Relaxed structures from a DFT study of Fe on Pt's site in free-standing monolayer 1T-PtS2

They can include metastable forms and reference structures, such as a clean host or a free molecule. Learned potentials proposed many of the starting structures, and made any amorphous part.

A slab (FePt24S50, net moment 4 μB), relaxed in HSE06:
75
Lattice="17.6268 0 0 -8.8134 15.2653 0 0 0 18" pbc="T T F"
S 15.787 1.063 7.678
S 1.756 0.993 7.78
S 5.28 1.017 7.776
S 8.813 1.015 7.775
S 12.341 1.01 7.769
S 0.003 4.069 7.769
S 3.516 4.06 7.78
S 7.046 4.07 7.775
S 10.574 4.072 7.768
S 14.109 4.072 7.77
S -1.761 7.124 7.779
S 1.762 7.122 7.776
S 5.284 7.126 7.779
S 8.811 7.128 7.775
S 12.341 7.125 7.774
S -3.524 10.18 7.785
S 0.001 10.176 7.782
S 3.526 10.178 7.776
S 7.055 10.189 7.779
S 10.574 10.183 7.775
S -5.289 13.23 7.793
S -1.766 13.227 7.785
S 1.763 13.228 7.779
S 5.291 13.229 7.767
S 8.832 13.245 7.777
Fe 0 0 9
Pt 7.047 0 9.003
Pt 10.58 0 8.999
Pt 14.111 0.005 8.983
Pt 1.758 3.044 9.001
Pt 15.864 3.042 8.984
Pt 5.285 3.051 9.002
Pt 8.812 3.053 8.996
Pt 12.34 3.052 8.987
Pt -3.523 6.102 8.999
Pt 0 6.102 9
Pt 3.522 6.1 9.001
Pt 7.049 6.107 8.999
Pt 10.576 6.107 8.996
Pt -5.29 9.162 9.003
Pt -1.762 9.158 9.006
Pt 1.764 9.158 9.002
Pt 5.291 9.165 9.001
Pt 8.814 9.163 9.001
Pt -7.051 12.223 9.016
Pt -3.526 12.212 9.014
Pt 0.001 12.212 9.005
Pt 3.529 12.214 8.999
Pt 7.056 12.22 8.999
Pt -5.298 15.259 9.017
S -0.018 2.02 10.223
S 3.522 2.036 10.233
S 7.05 2.037 10.222
S 10.579 2.038 10.216
S 14.103 2.034 10.206
S -1.759 5.081 10.226
S 1.759 5.075 10.222
S 5.287 5.087 10.225
S 8.813 5.089 10.22
S 12.338 5.084 10.216
S -3.527 8.139 10.227
S 0.003 8.137 10.227
S 3.53 8.139 10.222
S 7.052 8.143 10.225
S 10.574 8.141 10.222
S -5.296 11.193 10.231
S -1.76 11.193 10.233
S 1.768 11.195 10.226
S 5.298 11.205 10.221
S 8.811 11.196 10.231
S 0.001 14.25 10.227
S 3.534 14.248 10.225
S -3.528 14.255 10.231
S 7.057 14.271 10.22
S -6.973 14.201 10.322

A slab (FePt24S50, charge -1, net moment 3 μB), relaxed in HSE06:
75
Lattice="17.6268 0 0 -8.8134 15.2653 0 0 0 18" pbc="T T F"
S 15.76 1.079 7.657
S 1.76 1 7.799
S 5.282 1.023 7.783
S 8.812 1.025 7.777
S 12.33 1.019 7.764
S 0.006 4.063 7.767
S 3.532 4.067 7.781
S 7.049 4.072 7.79
S 10.568 4.076 7.78
S 14.096 4.078 7.764
S -1.767 7.121 7.768
S 1.768 7.12 7.767
S 5.294 7.12 7.781
S 8.812 7.125 7.79
S 12.332 7.122 7.777
S -3.531 10.18 7.779
S 0 10.177 7.764
S 3.532 10.174 7.767
S 7.057 10.172 7.78
S 10.569 10.179 7.783
S -5.295 13.234 7.807
S -1.768 13.233 7.779
S 1.763 13.235 7.768
S 5.297 13.229 7.767
S 8.827 13.24 7.798
Fe 0 0 8.999
Pt 7.047 0 9.005
Pt 10.58 0 8.997
Pt 14.113 0.007 8.971
Pt 1.756 3.042 9.001
Pt 15.864 3.04 8.971
Pt 5.283 3.05 9.014
Pt 8.812 3.053 9.01
Pt 12.34 3.052 8.99
Pt -3.524 6.103 8.997
Pt 0 6.1 8.988
Pt 3.524 6.103 9.001
Pt 7.049 6.107 9.014
Pt 10.576 6.107 9.01
Pt -5.29 9.162 9.005
Pt -1.762 9.158 8.993
Pt 1.764 9.158 8.989
Pt 5.29 9.162 9.001
Pt 8.813 9.165 9.014
Pt -7.05 12.225 9.03
Pt -3.527 12.213 9.012
Pt 0.001 12.212 8.993
Pt 3.531 12.215 8.988
Pt 7.057 12.223 9
Pt -5.299 15.259 9.03
S -0.014 2.024 10.202
S 3.516 2.036 10.235
S 7.051 2.03 10.234
S 10.582 2.032 10.223
S 14.109 2.031 10.194
S -1.755 5.086 10.219
S 1.756 5.092 10.222
S 5.282 5.091 10.235
S 8.814 5.088 10.239
S 12.345 5.085 10.223
S -3.518 8.143 10.226
S 0.002 8.14 10.212
S 3.52 8.145 10.222
S 7.046 8.146 10.235
S 10.581 8.144 10.234
S -5.283 11.188 10.238
S -1.754 11.19 10.222
S 1.765 11.194 10.212
S 5.282 11.198 10.221
S 8.808 11.202 10.234
S -3.517 14.246 10.238
S 0.002 14.241 10.225
S 3.532 14.243 10.219
S 7.055 14.265 10.201
S -6.947 14.188 10.343

A slab (FePt24S50, charge +1, net moment 3 μB), relaxed in rev-vdW-DF2:
75
Lattice="17.756 0 0 -8.878 15.3771 0 0 0 18" pbc="T T F"
S 1.701 0.982 7.775
S 5.306 1.017 7.752
S 8.878 1.014 7.761
S 12.449 1.017 7.757
S 16.055 0.981 7.781
S -0.001 4.092 7.753
S 3.535 4.088 7.751
S 7.098 4.097 7.752
S 10.66 4.097 7.754
S 14.221 4.087 7.755
S -1.77 7.172 7.759
S 1.769 7.173 7.759
S 5.318 7.182 7.76
S 8.879 7.182 7.753
S 12.439 7.181 7.762
S -3.551 10.259 7.759
S 0 10.251 7.766
S 3.552 10.259 7.761
S 7.106 10.272 7.754
S 10.651 10.272 7.754
S -5.335 13.33 7.752
S -1.783 13.323 7.759
S 1.782 13.323 7.761
S 5.334 13.331 7.756
S 8.878 13.411 7.775
Pt 3.525 0 8.998
Pt 7.087 0 8.998
Pt 10.668 0 9.001
Pt 14.23 -0.001 9.004
Pt -1.763 3.053 9.002
Pt 1.763 3.054 8.997
Pt 5.32 3.071 8.99
Pt 8.878 3.072 8.995
Pt 12.436 3.071 8.995
Pt -3.544 6.138 9
Pt 0 6.143 9.006
Pt 3.545 6.138 8.997
Pt 7.101 6.152 8.994
Pt 10.656 6.152 8.995
Pt -5.334 9.238 8.999
Pt -1.778 9.225 9.004
Pt 1.778 9.225 9.004
Pt 5.334 9.238 9
Pt 8.879 9.234 8.993
Pt -7.115 12.323 9
Pt -3.558 12.305 9.006
Pt 0 12.304 9.004
Pt 3.557 12.305 9.009
Pt 7.115 12.323 9.001
Fe -8.877 15.373 9.01
S 0.001 1.968 10.223
S 3.544 2.046 10.243
S 14.213 2.046 10.249
S 7.095 2.054 10.238
S 10.659 2.053 10.241
S -1.772 5.106 10.246
S 1.773 5.105 10.243
S 5.327 5.118 10.237
S 8.878 5.125 10.233
S 12.43 5.118 10.241
S -3.561 8.196 10.238
S 0 8.195 10.246
S 3.561 8.195 10.237
S 7.109 8.204 10.239
S 10.647 8.205 10.24
S -5.343 11.289 10.245
S -1.781 11.279 10.246
S 1.78 11.279 10.247
S 5.344 11.289 10.247
S 8.878 11.284 10.247
S -7.172 14.392 10.228
S -3.571 14.36 10.244
S -0.001 14.363 10.238
S 3.569 14.359 10.249
S 7.174 14.392 10.229

A slab (FePt24S50, net moment 2 μB), relaxed in rev-vdW-DF2:
75
Lattice="17.756 0 0 -8.878 15.3771 0 0 0 18" pbc="T T F"
S 1.707 0.985 7.795
S 5.313 1.02 7.759
S 8.878 1.023 7.76
S 12.441 1.021 7.756
S 16.046 0.98 7.771
S 0.001 4.086 7.755
S 3.54 4.091 7.759
S 7.099 4.098 7.762
S 10.658 4.099 7.761
S 14.22 4.086 7.76
S -1.774 7.17 7.754
S 1.773 7.171 7.756
S 5.324 7.176 7.76
S 8.879 7.18 7.761
S 12.433 7.179 7.763
S -3.555 10.256 7.754
S -0.001 10.251 7.755
S 3.553 10.254 7.755
S 7.105 10.262 7.755
S 10.648 10.273 7.76
S -5.338 13.335 7.755
S -1.781 13.327 7.756
S 1.779 13.328 7.755
S 5.337 13.333 7.752
S 8.87 13.405 7.768
Pt 7.095 0 9.001
Pt 10.662 0 9
Pt 14.234 0.002 8.997
Pt -1.758 3.046 9
Pt 1.76 3.051 9.003
Pt 5.319 3.071 9.003
Pt 8.878 3.074 9.004
Pt 12.437 3.07 9.002
Pt -3.545 6.14 9
Pt 0 6.142 8.998
Pt 3.547 6.143 9.001
Pt 7.101 6.151 9.003
Pt 10.656 6.152 9.004
Pt -5.334 9.238 9
Pt -1.778 9.225 8.996
Pt 1.777 9.226 8.997
Pt 5.331 9.233 8.999
Pt 8.878 9.235 9.001
Pt -7.12 12.333 9
Pt -3.559 12.306 8.999
Pt 0 12.303 8.997
Pt 3.559 12.306 8.997
Pt 7.118 12.325 8.995
Fe -8.877 15.374 9
Pt -5.355 15.375 9.004
S 0.006 1.971 10.229
S 3.541 2.044 10.248
S 7.099 2.05 10.245
S 10.659 2.05 10.245
S 14.217 2.042 10.245
S -1.771 5.106 10.24
S 1.772 5.114 10.244
S 5.324 5.123 10.245
S 8.879 5.126 10.246
S 12.433 5.121 10.246
S -3.556 8.199 10.237
S -0.001 8.197 10.239
S 3.554 8.201 10.24
S 7.105 8.206 10.244
S 10.651 8.207 10.246
S -5.343 11.292 10.24
S -1.78 11.278 10.239
S 1.78 11.279 10.239
S 5.339 11.286 10.24
S 8.876 11.291 10.244
S -7.166 14.397 10.232
S -3.562 14.355 10.245
S 0.001 14.354 10.241
S 3.566 14.357 10.241
S 7.171 14.39 10.208

A slab (FePt24S50, charge -1, net moment 1 μB), relaxed in rev-vdW-DF2:
75
Lattice="17.756 0 0 -8.878 15.3771 0 0 0 18" pbc="T T F"
S -1.779 7.168 7.747
S 1.779 7.168 7.748
S -3.56 10.252 7.747
S 0 10.252 7.739
S 3.559 10.252 7.746
S -1.781 13.334 7.747
S 1.78 13.334 7.746
S 1.707 0.987 7.802
S 5.322 1.029 7.761
S 8.878 1.031 7.761
S 12.434 1.029 7.759
S 16.049 0.987 7.801
S 0 4.084 7.757
S 3.552 4.094 7.761
S 7.102 4.1 7.773
S 10.654 4.1 7.772
S 14.204 4.094 7.759
S 5.332 7.172 7.761
S 8.878 7.177 7.772
S 12.424 7.173 7.761
S 7.109 10.253 7.759
S 10.648 10.253 7.76
S -5.341 13.335 7.756
S 5.341 13.335 7.754
S 8.878 13.406 7.801
Fe 0 0.001 9.002
Pt 3.519 0 9.003
Pt 7.096 0 9.001
Pt 10.66 0 8.999
Pt 14.237 0 9
Pt -1.76 3.048 9.002
Pt 1.76 3.048 9.003
Pt 5.319 3.071 9.012
Pt 8.878 3.074 9.015
Pt 12.437 3.071 9.01
Pt -3.548 6.145 9
Pt 0 6.142 8.991
Pt 3.548 6.145 9.001
Pt 7.101 6.151 9.015
Pt 10.655 6.151 9.015
Pt -5.33 9.232 9
Pt -1.777 9.226 8.985
Pt 1.777 9.226 8.985
Pt 5.33 9.232 9
Pt 8.878 9.235 9.011
Pt -7.118 12.329 9.002
Pt -3.559 12.306 8.99
Pt 0 12.303 8.985
Pt 3.559 12.306 8.989
Pt 7.118 12.329 9
S 0 1.972 10.204
S 3.538 2.042 10.248
S 14.219 2.042 10.246
S -1.77 5.125 10.243
S 1.77 5.125 10.243
S -3.546 8.204 10.239
S 0 8.201 10.228
S 3.546 8.205 10.239
S -5.325 11.282 10.242
S -1.776 11.277 10.228
S 1.776 11.277 10.227
S 5.325 11.282 10.241
S 8.878 11.293 10.247
S -3.555 14.347 10.243
S 0 14.346 10.239
S 3.556 14.348 10.241
S -7.171 14.391 10.204
S 7.17 14.391 10.202
S 7.098 2.043 10.254
S 10.658 2.043 10.253
S 5.319 5.125 10.254
S 8.878 5.125 10.261
S 12.437 5.125 10.253
S 7.099 8.208 10.253
S 10.657 8.208 10.254
